Calculations on trimethylgallium adsorbed on a full inhibitor layer of (dimethylamino)trimethylsilane (bound by SiMe3(NMe2) + H* → SiC3H9* + C2H7N; 2.5 per nm²) on amorphous HfO2 film surface with an areal OH density of 6.7/nm² (10 Pa gas pressure, 1.19 nm² cell) with transition-state theory on rev-vdW-DF2//r2SCAN+rVV10 (remark: not checked against measurements; one patch of a glass that a learned potential made; with estimated vibrations) yield a log10 of the equilibrium fractional coverage by the intact molecule at 250 °C, ignoring reactions of -12.6. With transition-state theory on HSE06-D3(BJ)//r2SCAN+rVV10, we obtain for the reaction O-H* + MoO2Cl2 → O-MoO2Cl* + HCl at a full inhibitor layer of trimethoxy(propyl)silane (bound by Si(nPr)(OMe)3 + H* → SiC5H13O2* + CH4O; 2.0 per nm²), less one molecule per cell, on amorphous WO3, OH coverage 4.1 nm⁻² (native WOx model) (10 Pa gas pressure, 1.46 nm² cell) (remark: not checked against measurements; from a constrained structure, not a true saddle; one patch of a glass that a learned potential made; the separated products may be too high; with estimated vibrations) a log10(r_net / s⁻¹) per site at 250 °C, competing reactions neglected of 3.8, a log10(r_net / s⁻¹) per site at 400 °C, competing reactions neglected of 2.9 and a log10(r_net / s⁻¹) per site at 550 °C, competing reactions neglected of 2.3. With transition-state theory on r2SCAN+rVV10, we obtain for the reaction [C4H9O3P]H* + Hf(OtBu)4 → [C4H9O3P]Hf(OtBu)3* + tBuOH (Hf(OtBu)4 = tetrakis(tert-butoxo)hafnium) at a full inhibitor layer of butylphosphonic acid (bound by BuPO3H2 → PC4H10O3* + ½ H2; 5.4 per nm²), less one molecule per cell, on bare Cu(111) slab (10 Pa gas pressure, 1.48 nm² cell) (remark: not checked against measurements; a chelated product may be lower; a product has no bond to the surface, and might desorb; the reference layer relaxed to a lower form; the separated products may be too high; with estimated vibrations) a log10 of the pre-exponential of the product desorption step in s⁻¹ at 250 °C of 17.2 and a log10 of the first-order rate constant for desorption of the gaseous product in s⁻¹ at 250 °C of 11.4. With transition-state theory on HSE06-D3(BJ)//r2SCAN+rVV10, we obtain for bis(ethylcyclopentadienyl)ruthenium adsorbed on a full inhibitor layer of phenylphosphonic acid (bound by PhPO3H2 + OH* → PC6H6O3* + H2O; 3.4 per nm²), less one molecule per cell, on amorphous SiO2 film surface with an areal OH density of 4.1/nm² (10 Pa gas pressure, 1.45 nm² cell) (remark: not checked against measurements; one patch of a glass that a learned potential made; the slab has a lower form; with estimated vibrations) a log10 of the equilibrium fractional coverage by the intact molecule at 250 °C, ignoring reactions of -7.3. With transition-state theory on optB88-vdW//r2SCAN+rVV10, we obtain for the reaction [C4H9S]* + MoCl5 → Cl* + [C4H9S]MoCl4 at a full inhibitor layer of butanethiol (bound by BuSH + NH2* → C4H9S* + NH3; 3.4 per nm²) on Si(100)(2×1) saturated with one NH2/H pair per dimer (all NH2 on one side of the row) (10 Pa gas pressure, 1.18 nm² cell) (remark: not checked against measurements; with estimated vibrations) a log10 of the first-order rate constant for reaction of the adsorbed species, in s⁻¹, at 400 °C of 2.9. With transition-state theory on r2SCAN+rVV10, we obtain for the reaction [C2H4S2]H* + Ru(EtCp)2 → [C2H4S2]Ru(EtCp)* + EtCpH (Ru(EtCp)2 = bis(ethylcyclopentadienyl)ruthenium) at a full inhibitor layer of 1,2-ethanedithiol (bound by ethanedithiol + NH2* → C2H5S2* + NH3; 3.4 per nm²) on a-Si3N4 with an areal density of 4.3 per nm² for NH2 and 4.3 per nm² for NH (10 Pa gas pressure, 1.16 nm² cell) (remark: not checked against measurements; crowded by its periodic images; its edge-sharing tetrahedra may be unusually reactive; one patch of a glass that a learned potential made; the reference layer relaxed to a lower form; the slab has a lower form; with estimated vibrations) a log10(r_net / s⁻¹) per site at 150 °C, competing reactions neglected of -11.6, a log10(r_net / s⁻¹) per site at 250 °C, competing reactions neglected of -9.5 and a log10(r_net / s⁻¹) per site at 350 °C, competing reactions neglected of -8.1. Calculations on MoCl5 adsorbed on a full inhibitor layer of acetylacetone (enol) (bound by Hacac + OH* → C5H7O2* + H2O; 2.5 per nm²), less one molecule per cell, on disordered RuO2 layer on Ru(0001), with 3.8 OH per nm² (a model of ruthenium's native oxide) (1.57 nm² cell, gas at 10 Pa) with transition-state theory on r2SCAN+rVV10 (remark: not checked against measurements; one patch of a glass that a learned potential made; with estimated vibrations) yield a log10 of the equilibrium fractional coverage by the intact molecule at 400 °C, ignoring reactions of 0.0. Calculations on HfCl4 adsorbed on a full inhibitor layer of 1,2-ethanedithiol (bound by ethanedithiol → C2H5S2* + ½ H2; 3.2 per nm²), less one molecule per cell, on bare Ru(0001) slab (10 Pa gas pressure, 1.57 nm² cell) with transition-state theory on r2SCAN+rVV10 (remark: not checked against measurements; with estimated vibrations) yield a log10 of the equilibrium fractional coverage by the intact molecule at 250 °C, ignoring reactions of 0.0. Calculations on the reaction MoF6 → MoF4* + F* + F* (in which further bonds part too) on bare WC(0001), ending in W (0.88 nm² cell) with optB88-vdW//r2SCAN+rVV10 (remark: not checked against measurements; other bonds change too) yield an annealed-surface reaction energy, separated reactants to adsorbed products of -5.05 eV. With transition-state theory on rev-vdW-DF2//r2SCAN+rVV10, we obtain for bis(acetylacetonato)dicarbonylruthenium adsorbed on hydroxylated monoclinic ZrO2 (-111) surface with a bridging OH density of 4.5 nm⁻² (1.33 nm² surface unit cell) (remark: not checked against measurements; crowded by its periodic images; includes a rearrangement of the surface; the adsorbed molecule has a nearly broken bond) an Arrhenius activation energy for molecular desorption (250 °C) of 1.56 eV, a decadic logarithm of the molecular desorption rate constant in s⁻¹ at 150 °C of 2.9, a decadic logarithm of the molecular desorption rate constant in s⁻¹ at 250 °C of 6.4, a decadic logarithm of the molecular desorption rate constant in s⁻¹ at 350 °C of 8.8 and a decadic logarithm of the molecular desorption rate constant in s⁻¹ at 450 °C of 10.5. With r2SCAN+rVV10, we obtain for the reaction SiH3(NiPr2) → SiH2(NiPr2)* + H* (SiH3(NiPr2) = (diisopropylamino)silane) at a full inhibitor layer of aniline (bound by aniline → C6H6N* + ½ H2; 2.7 per nm²) on bare W(110) slab (1.48 nm² surface unit cell) (remark: an unconfirmed saddle) a transition-state Si–H distance (reacting atoms) of 1.74 Å, a transition-state Si–W distance (reacting atoms) of 2.53 Å and a transition-state H–W distance (reacting atoms) of 2.37 Å. Calculations on the reaction MoO2Cl2 → MoO2Cl* + Cl* at a full inhibitor layer of iodoethane (bound by EtI → C2H5* + I*; 2.6 per nm²) on bare Mo(110) slab (1.54 nm² surface unit cell) with r2SCAN+rVV10 (remark: not checked against measurements; a higher saddle may lie on the way; from a constrained structure, not a true saddle; the inhibitors move aside, over an unknown barrier) yield an E_TS − E(separated reactants) of -2.83 eV. With transition-state theory on HSE06-D3(BJ)//r2SCAN+rVV10, we obtain for the reaction O-H* + Ru(dmpd)2 → O-Ru(dmpd)* + Hdmpd (Ru(dmpd)2 = bis(2,4-dimethylpentadienyl)ruthenium) on amorphous TiO2 film surface with an areal OH density of 4.1/nm² (10 Pa gas pressure, 1.46 nm² cell) (remark: r2SCAN+rVV10 missed its lab check on sticking probabilities; one patch of a glass that a learned potential made) a log10 of the reactive sticking probability at 250 °C of -0.5. Calculations on the reaction MoO2Cl2 → MoO2Cl* + Cl* on (0001)-oriented hexagonal La2O3 with a hydroxyl-terminated surface carrying 10.0 OH sites per nm² (1.20 nm² surface unit cell) with r2SCAN+rVV10 (remark: not checked against measurements; other bonds change too; the product is barely a minimum; the slab has a lower form; the surface has many forms, and lower ones may exist) yield a reaction energy from the separated reactants to the adsorbed products of -3.08 eV. Calculations on an inhibitor layer of pinacolborane (bound by HBpin → HBpin*) on bare TiN(100) slab (1.78 nm² surface unit cell) with optB88-vdW//r2SCAN+rVV10 (remark: r2SCAN+rVV10 missed its lab check on layers' densities and losses; its electronic state is in doubt) yield a θ_sat, until sites run out or further molecules gain over 0.5 eV less than the first of 2.2 molecules per nm². With r2SCAN+rVV10, we obtain for Si2H6 adsorbed on bare Ge(100), with buckled dimers (p(2×2)) (1.28 nm² cell) an adsorption energy of the intact molecule, negative when bound of -0.55 eV. Calculations on MoF6 adsorbed on hydroxylated w-ZnO(0001) with 5.6 bridging OH nm⁻² (1.08 nm² surface unit cell) with HSE06-D3(BJ)//r2SCAN+rVV10 (remark: not checked against measurements; includes a rearrangement of the surface; the polar slab has an unscreened field) yield an adsorption energy of the intact molecule, negative when bound of -3.44 eV. Calculations on the reaction O-H* + MoCl5 → O-MoCl4* + HCl at a full inhibitor layer of octylphosphonic acid (bound by OctPO3H2 → OctPO3H2*; 4.5 per nm²) on amorphous Al2O3 with 7.2 OH per nm² (1.11 nm² cell, gas at 10 Pa) with transition-state theory on rev-vdW-DF2//r2SCAN+rVV10 (remark: not checked against measurements; from a constrained structure, not a true saddle; one patch of a glass that a learned potential made; the final products' energy is unknown; the reference layer relaxed to a lower form; the slab has a lower form; with estimated vibrations) yield a log10(r_net / s⁻¹) per site at 250 °C, competing reactions neglected of -49.5, a log10(r_net / s⁻¹) per site at 400 °C, competing reactions neglected of -39.0 and a log10(r_net / s⁻¹) per site at 550 °C, competing reactions neglected of -32.3.